a (1 0 0)-oriented CdZn4Te4Se surface (space group #44) (top layer CdZn4Te4Se, then CdZn4Te4Se, from the bulk band edges) was studied in hybrid DFT (HSE06), where its VBM depth below vacuum equals 5.71 eV.